Simulation summary

hydrogen interstitial (H_i) in amorphous In-Zn oxide with In:Zn = 2:1 (mean over samples) was studied in HISS + transition-state theory with r²SCAN prefactors (remark: a learned potential made the glass; the activation energy is too high, to judge by measurements), where its common logarithm of the defect's effective diffusion coefficient in cm² s⁻¹, 100 °C, E_F = E_C, trapping at charge -1 included equals -19.4, its common logarithm of the defect's effective diffusion coefficient in cm² s⁻¹, 200 °C, E_F = E_C, trapping at charge -1 included equals -15.5 and its common logarithm of the defect's effective diffusion coefficient in cm² s⁻¹, 300 °C, E_F = E_C, trapping at charge -1 included equals -13.0.
Within rev-vdW-DF2//r²SCAN+rVV10, bare Nb(110) following iodine adsorption, 6.5 × 10¹⁴ cm⁻² I added (0.92 nm² cell) (remark: r2SCAN+rVV10 missed its lab check on level shifts) is found to have a work function of 3.96 eV and a work function shift with respect to the unmodified surface of -0.75 eV.